r2SCAN+rVV10 predicts that the (3 3 1) facet of VTc2As in Fm-3m has a surface energy of 2.40 J/m². r²SCAN predicts that the (10-17) facet of Gd2V2O2Se3 in R-3m has a surface energy of 0.65 J/m². r²SCAN gives the (3 1 2) facet of Co3Rh4Ge in I4/mmm a surface energy of 1.99 J/m². r2SCAN+rVV10 predicts that the (0 0 1) facet of ZrNb2S7 in P2_1/m has a surface energy of 0.19 J/m². r²SCAN gives the (1 0 0) facet of CsCl-type MgO a surface energy of 0.65 J/m². In experiments on MgO (periclase, Fm-3m), the surface energy is 1.2 J/m² (single crystal, (100) face, 298 K, cleavage). r²SCAN gives the (0 0 1) facet of BaCuSi in Pnma a surface energy of 0.72 J/m². r²SCAN gives the (001) surface of Ta5WCrC5 in Cmmm a surface energy of 1.90 J/m². r²SCAN gives the (0 1 0) facet of Ga4As2O9 in Pbam a surface energy of 0.55 J/m². r²SCAN gives the (010) surface of C49 TiSi2 in Cmcm a surface energy of 1.80 J/m². r²SCAN predicts that the (2 1 1) facet of Ni2CuSi in Fm-3m (spin-restricted) has a surface energy of 2.00 J/m². r2SCAN+rVV10 gives the (1 1 2) facet of Mg8MoSn7Sb16 in P-4 a surface energy of 0.63 J/m². r²SCAN predicts that the (10-14) facet of Al3RuO6 in R32 has a surface energy of 1.81 J/m². r²SCAN gives the (0001) surface of CaMgPCl in P63mc (remark: may be polar) a surface energy of 0.61 J/m². r²SCAN gives the (20-1) surface of W3Ni4Pd4 in C2/m (no spin) a surface energy of 2.29 J/m². r2SCAN+rVV10 predicts that the (010) surface of W5O12F6 in P1 has a surface energy of 0.74 J/m². r2SCAN+rVV10 gives the (2 3 2) facet of Zn6In5GaAs6Te6 in Pmm2 a surface energy of 0.58 J/m².